r2SCAN+rVV10//rev-vdW-DF2 gives Al(CH₃CH(CH₂)CH₃)* → Al* + CH₃CH(CH₂)CH₃* on Al-terminated NiAl(100) (remark: the same calculation in rev-vdW-DF2 missed its lab check; the barrier may be too low, as DFT didn't follow the whole path) an activation barrier from the adsorbed reactant of 0.70 eV. LAK ΔSCF on r2SCAN geometries predicts that an In atom (with a share of the trapped electrons; neighbours O at 2.11, 2.11, 2.21, 2.45 and 2.50 Å; nearest metal Ga at 3.05 Å; 3.49 Å from the defect) at interstitial H (charge -1; as a hydroxyl; nearest metals Ga at 2.5 Å, In at 2.7 Å, In at 2.9 Å, In at 2.9 Å and In at 3.0 Å) in amorphous In-Ga-Zn-O (In:Ga:Zn = 3:2:1) (remark: not checked against measurements; a learned potential made the glass; it may ionize in a larger cell; metals trap two of the electrons, and in HSE06 such forms are almost never as stable as charge +1; includes a lasting rearrangement of the glass; without the cell's charged background, about 0.2 eV higher per unit of positive charge) has a core-level In 3d binding-energy shift (relative to its element's mean in the defect-free film) of -0.59 eV. RPBE on rescaled r2SCAN geometries predicts that Br trapped at a vacancy of Au in AuAl2 (space group Fm-3m) (remark: not checked against measurements; the lowest interstitial has a host atom off its site, which may take a high barrier to reach; in the undisturbed crystal it would dissolve less, bind to vacancies much more strongly and perhaps move faster) has a log10 of the vacancies per host atom needed to trap half of the Br (100 °C) of -35.8, a log10 of the vacancies per host atom needed to trap half of the Br (400 °C) of -20.0 and a log10 of the vacancies per host atom needed to trap half of the Br (800 °C) of -12.6. DD-RSH-CAM gives the point defect Li_Zn in zinc orthostannate (space group P4₁22) (Wyckoff 4a site, 6-fold coordinated by O, mean neighbour distance 2.12 Å) (remark: the host's gap may be too wide; this method missed its lab check) a transition level above valence band (0/-1) of 1.92 eV and a transition level below conduction band (0/-1) of 2.86 eV. r2SCAN on r2SCAN+rVV10 geometries predicts that a Hf atom (bonded to 4 Cl, and to 2 O of the surface) of intact adsorbed HfCl4 on OH-terminated α-Al₂O₃(0001) with terminal and bridging OH densities of 5.1 and 5.1 nm⁻², respectively (adsorbate coverage of 0.73 per nm²) (remark: a bond of the surface opens) has a Bader charge of Hf (ground state) of 2.49 e, a Bader charge of Hf (with the core hole, counting its charge) of 2.51 e and an adsorbate's gain of Bader electrons with the core hole (which overstates the charge transfer) of 0.24. DFT (r2SCAN) gives interstitial H near the interface of Si2N2O on Si(001) (1.3 Å into the Si from interface 2, bonded to 2 Si at charge +1, bonded to 1 Si at charge -1) (remark: one site in one model; a metastable level in HSE06; the same calculation in HSE06 missed its lab check) a transition level above valence band of Si (+1/0) of 0.59 eV and a transition level above valence band of Si (0/-1) of 0.29 eV. RPBE ΔSCF on r2SCAN+rVV10 geometries gives an N atom (bonded to 2 C and Zr; N-C 1.45 Å, N-Zr 2.06 Å) of intact adsorbed Zr(NEtMe)4 on adsorbate-free Cu(111) (adsorbate coverage of 0.67 per nm²) (remark: its lab check passed, but had no case like this) a core-level N 1s binding energy (from the Fermi level, calibrated to one measured line) of 397.86 eV. optB86b-vdW gives a SnSSe (Se-Sn-S from the bottom) on ZrSe₂ bilayer with the ZrSe₂ layer on AbC and the SnSSe layer on BcA sites (registry given bottom first, anions in caps, strained to a shared lattice constant a) (remark: not checked against measurements; sensitive to the choice of valence shells) an energy relative to AbC AbC stacking of 20.07 meV per unit cell and an interlayer spacing between the facing atomic planes of 3.100 Å.